Calculated properties

Ta8Ni (I4/mmm), (110) surface, 13.5 Å film by HSEsol (remark: doubtful: it includes the strain energy of another functional's geometry) → specific surface energy 3.03 J m⁻²
Ca6S5 (C2/m), (010) surface, 11.9 Å film by HSE06 → specific surface energy 0.92 J m⁻²
ThCr2Si2-type BaRu2As2 (1 0 1) surface, 11.8 Å thick layer by PBEsol → specific surface energy 1.42 J m⁻²
SrPuO4 (11-20) surface (R-3m, #166), 3.9 Å thick layer by LDA+U (remark: doubtful: it includes the strain energy of another functional's geometry) → specific surface energy 0.75 J m⁻²
Ca2HfIr3 (10-10) surface (P63/mmc, #194), 14.7 Å thick layer by rMS-RPBEl (remark: doubtful: it includes the strain energy of another functional's geometry) → specific surface energy 1.33 J m⁻²
SrRuGe3 (1 0 0) surface (I4mm, #107), 6.6 Å thick layer by MACE-MPA-0 (machine-learned potential) → specific surface energy 0.82 J m⁻²
Mg4LaIr2 (1 0 0) surface (P42/mnm, #136), 12.6 Å thick layer by BEEF-vdW (remark: doubtful: it includes the strain energy of another functional's geometry) → specific surface energy 1.29 J m⁻²
Ga3AlBAs5 (0 1 0) surface (Cm, #8), 3.9 Å thick layer by r2SCAN → specific surface energy 0.56 J m⁻²
SrPdAl3 (1 0 0) surface (I4mm, #107), 8.7 Å thick layer by r2SCAN+rVV10 → specific surface energy 1.21 J m⁻²
La2Cu2Ga (1 0 1) surface (P4/mbm, #127), 5.2 Å thick layer by N12 → specific surface energy 1.02 J m⁻²
Mg2C3 (C2/m), (010) surface, 9.3 Å film by HSE03 (remark: doubtful: it includes the strain energy of another functional's geometry) → specific surface energy 0.72 J m⁻²
Rh3BSn (1 0 1) surface (P4/mbm, #127), 10.2 Å thick layer by BEEF-vdW (remark: doubtful: it includes the strain energy of another functional's geometry) → specific surface energy 1.93 J m⁻²
RbAgH2Br4 (1 0 0) surface (I222, #23), 9.2 Å thick layer by LDA (remark: doubtful: it includes the strain energy of another functional's geometry) → specific surface energy 0.33 J m⁻²
Au3Cu7 (1 0 0) surface (C2/m, #12), 13.3 Å thick layer by HSEsol (remark: doubtful: it includes the strain energy of another functional's geometry) → specific surface energy 1.50 J m⁻²
ordered Ga0.8Al0.2As (0 1 0) surface (Cm, #8), 8.1 Å thick layer by PBEsol+D3(BJ) (remark: doubtful: it includes the strain energy of another functional's geometry) → specific surface energy 0.98 J m⁻²
Ni6SnTe2 (1 0 0) surface (I4mm, #107), 7.5 Å thick layer by HSE12s (remark: doubtful: it includes the strain energy of another functional's geometry) → specific surface energy 1.13 J m⁻²
RhPdAs (P4/nmm), (100) surface, 3.9 Å film by HSE06 (remark: doubtful: it includes the strain energy of another functional's geometry) → specific surface energy 1.30 J m⁻²
Y2HfRh2 (P4/mbm), (100) surface, 6.9 Å film by vdW-DF-cx (remark: doubtful: it includes the strain energy of another functional's geometry) → specific surface energy 2.15 J m⁻²
YbRu2Si2 (1 0 0) surface (I4/mmm, #139), 6.2 Å thick layer by BEEF-vdW (remark: doubtful: it includes the strain energy of another functional's geometry) → specific surface energy 2.01 J m⁻²
Ba6Au2Al (Fmmm), (100) surface, 11.4 Å film by r2SCAN → specific surface energy 0.40 J m⁻²
SrRhPdP2 (I-4m2), (100) surface, 6.2 Å film by HSE06 (remark: doubtful: it includes the strain energy of another functional's geometry) → specific surface energy 0.84 J m⁻²
TiNb2Mo3 (0 1 0) surface (Amm2, #38), 6.8 Å thick layer by r2SCAN+D3(BJ) → specific surface energy 3.08 J m⁻²
ordered Ba0.75Sr0.25 (1 0 0) surface (C2/m, #12), 12.2 Å thick layer by vdW-DF (remark: doubtful: it includes the strain energy of another functional's geometry) → specific surface energy 0.49 J m⁻²
CoCu3Al6 (11-20) surface (P3m1, #156), 4.1 Å thick layer by HISS (remark: doubtful: it includes the strain energy of another functional's geometry) → specific surface energy 1.50 J m⁻²